Computed values

DFT (r2SCAN) gives LaNiCuZn₂ (space group Imm2) an occupation n_3d per Cu atom of 9.8, a centroid of the occupied Cu 3d PDOS (EF = 0) of -3.08 eV, an occupation n_3d per Zn atom of 10 and a centroid of the occupied Zn 3d PDOS (EF = 0) of -7.47 eV.